Formula & Symmetry & System & Functional & Remark & Result \\
\hline
CH$_{2}$NH$_{2}$(ads) → CHNH$_{2}$(ads) + H(ads) on ε-TaN(10-11) (N termination) & - & - & rev-vdW-DF2 & this method missed its lab check & activation energy from the adsorbed reactant 0.79 eV \\
gas-phase reaction WO2(OiPr)2 → WO2(OH)(OiPr) + propene & - & - & ωB97M(2)//PBE0-D3(BJ) & not checked against measurements & ΔrH(298 K) 79.5 kJ mol⁻¹ \\
Al & Fm-3m & free-standing 0.4 nm thick (100) film, 2 atomic layers & PBEsol on rescaled r²SCAN geometries & this method missed its lab check on elements' work functions & WF 4.48 eV \\
aqueous wet-etch step in which water, with help from H$_{2}$SO$_{4}$, breaks the Si-O bond of the low-k OSG model Si(OSiH$_{3}$)$_{2}$(CH$_{3}$)-OSiH$_{3}$ & - & 3 additional explicit water molecules, 1 M preassociated etchant, associative pathway & r²SCAN-D4/SMD//B3LYP-D4 & this method missed its lab check & Gibbs energy change ΔG for forming the prereaction complex from the separated reactants at 25 °C 27.3 kJ mol⁻¹; G(adduct intermediate) − G(separated reactants) at 25 °C 87.8 kJ mol⁻¹; free-energy change from the separated reactants to the second transition state (Si–O bond scission accompanied by hydrogen transfer) at 25 °C 88.8 kJ mol⁻¹; free energy of the product complex with respect to the isolated reactants at 25 °C 36.8 kJ mol⁻¹ \\
clean (0001) surface of β-Si$_{3}$N$_{4}$ & - & F atom (bonded to Si of the surface; one of 2 alike) of reacted WF6 (split into F4W (on N and Si) and 2 × F (on Si)), surface coverage 0.67 nm⁻² & PBEsol ΔSCF on r²SCAN+rVV10 geometries & its lab check passed, but had no case like this; the surface is metastable, as it has a lower form; other products may be lower & F 1s XPS binding energy referred to the vacuum level of the surface before adsorption and calibrated to a single measured peak 691.70 eV \\
reaction Rh(CO)$_{3}$(NO)(g) + e⁻ → Rh(CO)$_{3}$(g) + NO⁻(g) & - & - & PBE0-D3(BJ)//ωB97X-D3(BJ) & not checked against measurements; the double hybrid and the other functionals disagree & E$_{th}$ (thermochemical, 0 K) 1.25 eV \\
(001) face of silicon (2×1 structure, rest of the surface covered with H) & - & band of the bend of GeH bonded to three Si (2 modes per cell) at the reacting site after the step Cl* + H* → HCl(g) (with one atom from each of two neighbouring top atoms that aren't dimerised (SiH-Cl and GeH-H); each site atom also has an outer H), in-plane cell area of 2.4 nm² & PBEsol & not checked against measurements; the product may have lower forms; rough, from few k-points & I$_{IR}$ per cell (in-plane, x + y) 430 km/mol \\
hydroxylated monoclinic HfO$_{2}$(-111) (2.3 terminal OH and 2.3 bridging OH per nm²) with adsorbed H$_{2}$Se & - & coverage 0.76 per nm², reacted: split into SeH (on Hf) and H (on O), 1 Se-H bond opened & r²SCAN+rVV10 & not checked against measurements; other products may be lower & reaction energy for chemisorption from the gas, with reaction at the surface (negative = exothermic) -1.17 eV \\
N on O's site in amorphous In-Ga-Zn oxide (In:Ga:Zn = 3:2:1) & - & at an O site originally bonded to Ga at 1.85 Å, Ga at 1.88 Å, In at 2.20 Å, Fermi level at the conduction band minimum, against ½N2 and ½O2 & HISS & a learned potential made the glass; not checked against measurements, and a related check on crystals missed; a single hole may be bound too weakly; one site in one model & formation energy in charge state 0 4.61 eV \\
ScIr$_{3}$Si$_{7}$ & R-3c & crystal structure from r2SCAN & LAK & its Fermi surface is small, so slight doping could change this greatly & average carrier speed at the Fermi level 3.11 ×10⁵ m/s \\
gas-phase reaction Sc(vinyl)Cl2 → ScCl2 + vinyl & - & - & a collision-limit estimate on ωB97M(2)//PBE0-D3(BJ) & not checked against measurements & upper-limit estimate of log10(k$_{∞}$ / s⁻¹) at T = 200 °C -19.3; upper-limit estimate of log10(k$_{∞}$ / s⁻¹) at T = 300 °C -12.7; upper-limit estimate of log10(k$_{∞}$ / s⁻¹) at T = 400 °C -8.1 \\
Ge:Hf$_{0.5}$Zr$_{0.5}$O$_{2}$ in the antipolar Pbca phase, 6.25 cation% Ge & - & +2% biaxial strain relative to the polar phase's (001) plane, lowest-energy orientation for this phase, one Hf$_{15}$Zr$_{15}$Ge$_{2}$O$_{64}$ SQS cell & PBEsol & not checked against measurements & shortest pseudocubic lattice parameter 4.906 angstrom; b$_{pc}$ (a$_{pc}$ ≤ b$_{pc}$ ≤ c$_{pc}$) 5.115 angstrom; longest pseudocubic axis 5.372 angstrom \\
POF$_{3}$* → PF$_{2}$O* + F* on Rh(111) & - & - & rev-vdW-DF2 & not checked against measurements & energy of reaction with all species adsorbed separately -0.58 eV \\
amorphous HfF$_{4}$ (a-HfF$_{4}$) & - & reaction Hf* + 4 F* + 3 SiH4(g) → Hf vacancy + HfH3F(g) + 3 SiH3F(g) at a top Hf atom (originally bonded to 6 F), surface area of 1.39 nm² per cell & ωB97M-V//r²SCAN+rVV10 & r2SCAN+rVV10 missed its lab check on which materials etch; one site of one small amorphous model & energy of the overall reaction per atom removed 6.28 eV \\
the aqueous oxidation of the Si-Si bond of Si(OSiH3)(SiH3)2-SiH3 (a cluster model of silicon under its native oxide) by H2O2 & - & 3 further explicit waters, etchant at 1 mol/L, multistep oxidation & r²SCAN-D4/SMD//B3LYP-D4 & this method missed its lab check; in ωB97M-V/SMD it lies below a neighboring minimum, so is no barrier from that side & Gibbs free energy of the first transition state (Si-O bond formation and 2 H transfers) relative to the separated reactants at 25 °C 68.6 kJ mol⁻¹ \\
F interstitial in a Ti$_{3}$AlC(001)/monoclinic HfO$_{2}$(001)/Ti$_{3}$AlC(001) stack & - & within the electrode, d = 4.1 Å from interface 1, 7.5×10¹³ cm^-2 & LAK & one site in one model; only its sign was checked against measurements & electron injection barrier shift (positive = EWF increase) -0.01 eV \\